Calculated properties

compound, symmetry, system, functional, result
ordered HgS0.6Se0.4, C2, -, HSE06, theoretical lowest direct bandgap 0.183 eV
MgB2C2(001), Pnnm, 8.3 Å thick film, HSE06, theoretical lowest direct bandgap 2.172 eV
ScInAlN3(010), C2/c, 14.0 Å thick film, HSE06, theoretical lowest direct bandgap 0.701 eV
RbSiH3, P21/m, -, HISS+SOC, theoretical lowest direct bandgap 3.358 eV; hole effective mass (harmonic mean over directions) 0.991 m_e